DFT results

transition-state theory on RPBE with r2SCAN+rVV10's prefactor run on isolated O adatom on Cu(100) (remark: the same calculation in r2SCAN+rVV10 missed its lab check on barriers) finished: Γ_hop per path in the easiest direction at 25 °C = 48 s⁻¹, Γ_hop per path in the easiest direction at 100 °C = 8000 s⁻¹, Γ_hop per path in the easiest direction at 250 °C = 2.7e+06 s⁻¹, Γ_hop per path in the easiest direction at 400 °C = 6.8e+07 s⁻¹
transition-state theory on RPBE with PBEsol's prefactor run on isolated In adatom on Ru(10-10) (remark: the same calculation in r2SCAN+rVV10 missed its lab check on barriers; the slab's magnetism may be an artefact; only a scale, as the barrier is under 3 kT) finished: Γ_hop per path in the easiest direction at 400 °C = 2e+11 s⁻¹
transition-state theory on RPBE with r2SCAN+rVV10's prefactor run on individual aluminum atom adsorbed on the (111) surface of platinum under an equibiaxial compressive strain of 1.5% (remark: not checked against measurements) finished: Γ_hop per path in the easiest direction at 25 °C = 1.1e+09 s⁻¹, Γ_hop per path in the easiest direction at 100 °C = 6e+09 s⁻¹, Γ_hop per path in the easiest direction at 250 °C = 4e+10 s⁻¹, Γ_hop per path in the easiest direction at 400 °C = 1.2e+11 s⁻¹
transition-state theory on RPBE with r2SCAN+rVV10's prefactor run on single W adatom on Mo(110) with 0.25 ML Cu substituted into the top layer (remark: not checked against measurements; the added element's arrangement is assumed) finished: Γ_hop per path in the easiest direction at 25 °C = 3.7e-08 s⁻¹, Γ_hop per path in the easiest direction at 100 °C = 0.00035 s⁻¹, Γ_hop per path in the easiest direction at 250 °C = 12 s⁻¹, Γ_hop per path in the easiest direction at 400 °C = 3800 s⁻¹
transition-state theory on PBEsol with r2SCAN+rVV10's prefactor run on isolated Cr adatom on Ta(100) (remark: the same calculation in r2SCAN+rVV10 missed its lab check on barriers; functionals disagree on its spin) finished: Γ_hop per path in the easiest direction at 25 °C = 2.7e-05 s⁻¹, Γ_hop per path in the easiest direction at 100 °C = 0.073 s⁻¹, Γ_hop per path in the easiest direction at 250 °C = 590 s⁻¹, Γ_hop per path in the easiest direction at 400 °C = 87000 s⁻¹
transition-state theory on RPBE run on isolated Y adatom on Fe(100) (remark: the same calculation in r2SCAN+rVV10 missed its lab check on barriers) finished: Γ_hop per path in the easiest direction at 25 °C = 4.1e+10 s⁻¹, Γ_hop per path in the easiest direction at 100 °C = 9e+10 s⁻¹
transition-state theory on r2SCAN+rVV10 run on isolated W adatom on 2 ML of pseudomorphic Pt on Ir(111) (remark: not checked against measurements; the added element's arrangement is assumed) finished: Γ_hop per path in the easiest direction at 25 °C = 6.1e+09 s⁻¹, Γ_hop per path in the easiest direction at 100 °C = 2.3e+10 s⁻¹, Γ_hop per path in the easiest direction at 250 °C = 1e+11 s⁻¹
transition-state theory on rev-vdW-DF2 run on isolated antimony adatom on TiN(111) with NH groups filling all nitrogen sites of the next growth layer (remark: the same calculation in r2SCAN+rVV10 missed its lab check on barriers; it has partly or wholly broken a bond of the surface; an idealized termination; the prefactor is assumed, and may be tenfold off) finished: Γ_hop per path in the easiest direction at 25 °C = 0.035 s⁻¹, Γ_hop per path in the easiest direction at 100 °C = 32 s⁻¹, Γ_hop per path in the easiest direction at 250 °C = 82000 s⁻¹, Γ_hop per path in the easiest direction at 400 °C = 6.8e+06 s⁻¹
transition-state theory on rev-vdW-DF2 run on a single Ag adatom on monolayer h-BN under 3% of biaxial tension (remark: the same calculation in r2SCAN+rVV10 missed its lab check on barriers; the prefactor is assumed, and may be tenfold off; only a scale, as the barrier is under 3 kT) finished: Γ_hop per path in the easiest direction at 25 °C = 4.9e+12 s⁻¹, Γ_hop per path in the easiest direction at 100 °C = 6.5e+12 s⁻¹, Γ_hop per path in the easiest direction at 250 °C = 9.5e+12 s⁻¹, Γ_hop per path in the easiest direction at 400 °C = 1.3e+13 s⁻¹
transition-state theory on r2SCAN+rVV10 run on a single Re adatom on Au(111) (remark: this method missed its lab check on barriers; only a scale, as the barrier is under 3 kT) finished: Γ_hop per path in the easiest direction at 250 °C = 1.3e+11 s⁻¹, Γ_hop per path in the easiest direction at 400 °C = 2.3e+11 s⁻¹
transition-state theory on rev-vdW-DF2 run on Ag adatom on graphene, biaxial tensile strain ε = 1.5%, single-adatom limit (remark: the same calculation in r2SCAN+rVV10 missed its lab check on barriers; the prefactor is assumed, and may be tenfold off; only a scale, as the barrier is under 3 kT) finished: Γ_hop per path in the easiest direction at 25 °C = 6e+12 s⁻¹, Γ_hop per path in the easiest direction at 100 °C = 7.5e+12 s⁻¹, Γ_hop per path in the easiest direction at 250 °C = 1.1e+13 s⁻¹, Γ_hop per path in the easiest direction at 400 °C = 1.4e+13 s⁻¹
transition-state theory on r2SCAN+rVV10 with PBEsol's prefactor run on isolated Ag adatom on Hf(0001) (remark: this method missed its lab check on barriers; the slab's magnetism may be an artefact; only a scale, as the barrier is under 3 kT) finished: Γ_hop per path in the easiest direction at 250 °C = 1.2e+11 s⁻¹, Γ_hop per path in the easiest direction at 400 °C = 2e+11 s⁻¹
transition-state theory on r2SCAN+rVV10 run on Fe monomer on bare MgO(100) (remark: this method missed its lab check on barriers) finished: Γ_hop per path in the easiest direction at 25 °C = 0.014 s⁻¹, Γ_hop per path in the easiest direction at 100 °C = 9.5 s⁻¹, Γ_hop per path in the easiest direction at 250 °C = 17000 s⁻¹, Γ_hop per path in the easiest direction at 400 °C = 1e+06 s⁻¹
transition-state theory on r2SCAN+rVV10 with PBEsol's prefactor run on isolated Sb adatom on Rh(111) (remark: this method missed its lab check on barriers; the slab's magnetism may be an artefact) finished: Γ_hop per path in the easiest direction at 25 °C = 2.3e+08 s⁻¹, Γ_hop per path in the easiest direction at 100 °C = 1.4e+09 s⁻¹, Γ_hop per path in the easiest direction at 250 °C = 1.1e+10 s⁻¹, Γ_hop per path in the easiest direction at 400 °C = 3.6e+10 s⁻¹
transition-state theory on PBEsol with r2SCAN+rVV10's prefactor run on single Mn adatom on a MoSe2 monolayer (remark: the same calculation in r2SCAN+rVV10 missed its lab check on barriers; a closer site of lower spin may have been missed) finished: Γ_hop per path in the easiest direction at 25 °C = 1.1e+07 s⁻¹, Γ_hop per path in the easiest direction at 100 °C = 1.4e+08 s⁻¹, Γ_hop per path in the easiest direction at 250 °C = 2.7e+09 s⁻¹, Γ_hop per path in the easiest direction at 400 °C = 1.4e+10 s⁻¹
transition-state theory on PBEsol with r2SCAN+rVV10's prefactor run on isolated Hf adatom on Mg(0001) (remark: the same calculation in r2SCAN+rVV10 missed its lab check on barriers; a lower site may have been missed; the adatom is partly embedded, or the surface buckles under it; only a scale, as the barrier is under 3 kT) finished: Γ_hop per path in the easiest direction at 250 °C = 6.9e+10 s⁻¹, Γ_hop per path in the easiest direction at 400 °C = 1.3e+11 s⁻¹
transition-state theory on r2SCAN+rVV10 run on a single Ag adatom on monolayer 1T-HfS2 (remark: this method missed its lab check on barriers; may depend on the cell and k-mesh) finished: Γ_hop per path in the easiest direction at 25 °C = 2.9e+09 s⁻¹, Γ_hop per path in the easiest direction at 100 °C = 1e+10 s⁻¹, Γ_hop per path in the easiest direction at 250 °C = 4.2e+10 s⁻¹
transition-state theory on HSE06//r2SCAN+rVV10 with r2SCAN+rVV10's prefactor run on a single W adatom on monolayer WS2 under 1.5% of biaxial tension (remark: the same calculation in r2SCAN+rVV10 missed its lab check on barriers; the adatom is metastable, as it's lower once it enters or rearranges the surface) finished: Γ_hop per path in the easiest direction at 25 °C = 6.6e+07 s⁻¹, Γ_hop per path in the easiest direction at 100 °C = 6.4e+08 s⁻¹, Γ_hop per path in the easiest direction at 250 °C = 8.5e+09 s⁻¹, Γ_hop per path in the easiest direction at 400 °C = 3.6e+10 s⁻¹
transition-state theory on r2SCAN+rVV10 run on a single Pt adatom on bare TiC(100) (remark: this method missed its lab check on barriers) finished: Γ_hop per path in the easiest direction at 25 °C = 7000 s⁻¹, Γ_hop per path in the easiest direction at 100 °C = 260000 s⁻¹, Γ_hop per path in the easiest direction at 250 °C = 1.6e+07 s⁻¹, Γ_hop per path in the easiest direction at 400 °C = 1.5e+08 s⁻¹
transition-state theory on rev-vdW-DF2 with r2SCAN+rVV10's prefactor run on a single Si adatom on bare NiAl(110) (remark: the same calculation in r2SCAN+rVV10 missed its lab check on barriers) finished: Γ_hop per path in the easiest direction at 25 °C = 93000 s⁻¹, Γ_hop per path in the easiest direction at 100 °C = 3.6e+06 s⁻¹, Γ_hop per path in the easiest direction at 250 °C = 2.3e+08 s⁻¹, Γ_hop per path in the easiest direction at 400 °C = 2.3e+09 s⁻¹
transition-state theory on PBEsol with r2SCAN+rVV10's prefactor run on single Pd adatom on the clean (0001) surface of α-quartz SiO2, reconstructed into siloxane bridges (remark: the same calculation in r2SCAN+rVV10 missed its lab check on barriers; only a scale, as the barrier is under 3 kT) finished: Γ_hop per path in the easiest direction at 25 °C = 9.3e+10 s⁻¹, Γ_hop per path in the easiest direction at 100 °C = 1.5e+11 s⁻¹, Γ_hop per path in the easiest direction at 250 °C = 2.7e+11 s⁻¹, Γ_hop per path in the easiest direction at 400 °C = 3.7e+11 s⁻¹
transition-state theory on RPBE run on a single Ni adatom on Zn(0001) (remark: the same calculation in r2SCAN+rVV10 missed its lab check on barriers; the adatom is partly embedded, or the surface buckles under it; the prefactor is assumed, and may be tenfold off) finished: Γ_hop per path in the easiest direction at 25 °C = 9.7e+10 s⁻¹, Γ_hop per path in the easiest direction at 100 °C = 2.8e+11 s⁻¹
transition-state theory on RPBE with rev-vdW-DF2's prefactor run on individual iron atom on otherwise adsorbate-free W2N(001) with a tetragonal β-Mo2N-type lattice (remark: the same calculation in r2SCAN+rVV10 missed its lab check on barriers; the adatom is only metastable, as it can enter the surface; the adatom is metastable, as it's lower once it enters or rearranges the surface; the surface is metastable, as it has a lower form) finished: Γ_hop per path in the easiest direction at 25 °C = 0.0014 s⁻¹, Γ_hop per path in the easiest direction at 100 °C = 1.8 s⁻¹, Γ_hop per path in the easiest direction at 250 °C = 6200 s⁻¹, Γ_hop per path in the easiest direction at 400 °C = 570000 s⁻¹
transition-state theory on r2SCAN+rVV10 run on one Mg adatom on adsorbate-free wurtzite ZnO(10-10) (remark: this method missed its lab check on barriers; the adatom is metastable, as it's lower once it enters or rearranges the surface) finished: Γ_hop per path in the easiest direction at 25 °C = 7.9e+08 s⁻¹, Γ_hop per path in the easiest direction at 100 °C = 4.7e+09 s⁻¹, Γ_hop per path in the easiest direction at 250 °C = 3.6e+10 s⁻¹, Γ_hop per path in the easiest direction at 400 °C = 1.1e+11 s⁻¹